DFT results

| Crystal | System | Method | Remark | Result |
|---|---|---|---|---|
| N_O substitutional defect near the Al2O3/Al0.25Ga0.75N(0001) interface | z = 1.0 Å into the a-Al2O3 from interface 1, Al0.25Ga0.75N Ga face (0001) against amorphous Al2O3, coordinated by 2 Al and 1 Ga | DFT-r2SCAN | one site in one model; one charge is only metastable; the glass itself may hold the carrier; a nearby site is lower; a lower state of another sort isn't counted; includes a wider rearrangement of the stack; not converged with the cell's size; the same calculation in HSE06 missed its lab check | energy of the +4/+3 transition level relative to the valence-band edge of Al0.25Ga0.75N -0.28 eV |
| a-In-Ga-O (cation ratio In:Ga = 2:1) | O atom (bonded to 4 In; 3.89 Å from the defect) at an O vacancy holding one H (charge -1; as H on metal; the missing O was bonded to 2 In and 1 Ga; nearest metals In at 1.9 Å, In at 2.0 Å, Ga at 2.8 Å, In at 3.4 Å and In at 3.4 Å) | DFT-r2SCAN | not checked against measurements; a learned potential made the glass; it may ionize in a larger cell; metals trap two of the electrons, and in HSE06 such forms are almost never as stable as charge +1; includes a lasting rearrangement of the glass; without the cell's charged background, about 0.2 eV higher per unit of positive charge; with the core hole its sign may differ | O 1s binding energy shift without final-state effects, relative to the O average in the defect-free film -0.47 eV; initial-state contribution to the O 1s binding energy shift, referenced to the same atom with no defect present -0.49 eV |